We ran PBEsol on HSE06 geometries on Mg on C's site next to interstitial C in C (space group Fd-3m) (charge -1, spin 1/2, about Cs symmetry, nucleus: C with 4 C at 1.46 to 1.59 Å, 2.22 Å from the atom with the most spin, mean of 2 alike) and found that its ¹³C Fermi contact term a is 63.9 MHz, its ¹³C anisotropic hyperfine parameter b (A∥ = a + 2b) is 5.50 MHz and its N↑ − N↓ in the atom's Voronoi cell is 0.042 electrons.

When Al on Si's site next to Cl on C's site in 4H-SiC (space group P63mc) (4H polytype, charge +1, spin 1/2, on the hexagonal site of C and the hexagonal site of Si, about Cs symmetry, nucleus: C with 4 Si at 1.83 to 1.91 Å, 1.83 Å from the atom with the most spin) is calculated with HSE06, the ¹³C Fermi contact term a is 27.8 MHz, the ¹³C anisotropic hyperfine parameter b (A∥ = a + 2b) is 1.50 MHz, the N↑ − N↓ in the atom's Voronoi cell is 0.028 electrons, the s contribution to the site's PAW-sphere spin magnetisation is 0.004 electrons and the local p-channel spin population (PAW-sphere projection) is 0.002 electrons.